First-principles data

[PBEsol on r2SCAN geometries] cubic tantalum carbide (TaC) in Fm-3m, cubic, Co interstitial (Co_i) (remark: not checked against measurements): solution energy (against bulk Co) = 4.49 eV
[HSE06 on r2SCAN geometries] an extra Cu atom in hydrogenated amorphous silicon carbide (SiC:H) with 42% H, charge +1, Fermi level at mid-gap, mean over cells' lowest sites (remark: not checked against measurements; the glass is a bond-switching model): solution energy (against a free Cu atom) = -0.87 eV
[PBEsol on r2SCAN geometries] Ti2N in P42/mnm, Mn on N's site, rich limits set by the pure elements or spontaneous vacancies, ignoring other compounds (remark: not checked against measurements): solution energy (Ti-rich, Mn from bulk Mn) = 2.38 eV, solution energy (N-rich, Mn from bulk Mn) = 6.80 eV
[r2SCAN] tetragonal titanium aluminum nitride (TiAlN2) in I41/amd, tetragonal, Mn substituting for Al (MnAl), an ordered alloy (remark: not checked against measurements): solution energy (against bulk Mn and bulk Al) = 1.27 eV